reaction Ir(MeCp)(cod)* → Ir(MeCp)* + cod* on Ir(211) precovered with 1.1 (MeCp) per nm², 1.82 nm² cell, cod: 1,5-cyclooctadiene by optB88-vdW//rev-vdW-DF2 (remark: the same calculation in rev-vdW-DF2 missed its lab check on clean surfaces' barriers; DFT didn't follow the whole path; it binds differently on the clean surface; the clean surface's value is doubtful) => TS energy shift, covered minus clean surface, gas-referenced 0.73 eV
CH3CH(CH3)OH(ad) → CH3CH(CH2)OH(ad) + H(ad) on Cp/Ru(0001) (Cp precoverage 1.9 × 10¹⁴ cm⁻²), 1.59 nm² surface supercell by optB88-vdW//rev-vdW-DF2 (remark: the same calculation in rev-vdW-DF2 missed its lab check on clean surfaces' barriers; the clean surface's cell may differ in width) => TS energy shift, covered minus clean surface, gas-referenced 0.28 eV
HCHO(ads) → CH2(ads) + O(ads) on Rh(111) with 1.3 nm⁻² of preadsorbed hexafluoroacetylacetonate, 1.57 nm² cell, hfac: hexafluoroacetylacetonate by r2SCAN+rVV10//rev-vdW-DF2 (remark: the same calculation in rev-vdW-DF2 missed its lab check on clean surfaces' barriers; the slab's lower magnetic state isn't used; the clean surface's cell may differ in width) => TS energy shift, covered minus clean surface, gas-referenced -0.05 eV
reaction Mo(PhEt)2* → Mo(cyclo[C(CHCH3)CHCHCHCHCH])(PhEt)* + H* on Mo(321) precovered with 7.8 O per nm², 1.67 nm² cell, PhEt: ethylbenzene by optB88-vdW//rev-vdW-DF2 (remark: the same calculation in rev-vdW-DF2 missed its lab check on clean surfaces' barriers; it binds differently on the clean surface) => TS energy shift, covered minus clean surface, gas-referenced 3.21 eV